Calculated properties

## isolated Na adatom on the clean p(2×2) buckled-dimer Si(100) surface
rev-vdW-DF2 results
remark: the same calculation in r2SCAN+rVV10 missed its lab check on metal adatoms; probably depends on the cell's size
adsorption energy relative to the free atom (negative = bound): -2.030 eV

## lone tungsten atom on copper (100) carrying 25% of a monolayer of oxygen
RPBE results
remark: the same calculation in r2SCAN+rVV10 missed its lab check on metal adatoms; the adatom is metastable, as it's lower once it enters or rearranges the surface; the added element's arrangement is assumed
adsorption energy relative to the free atom (negative = bound): -2.353 eV